First-principles data

Mo2C on AlN(10-10)
functional: r2SCAN with HSE06 band edges
remark: this method failed its lab check
n-type Schottky barrier: 2.71 eV
p-type Schottky barrier: 2.90 eV

LaMg (110) (Pm-3m)/RuSi (110) (P213) interface
functional: r2SCAN+rVV10 with HSE06 band edges
remark: this method failed a lab check: a barrier's change between two metals on one substrate
n-type Schottky barrier: 0.45 eV
p-type Schottky barrier: 0.25 eV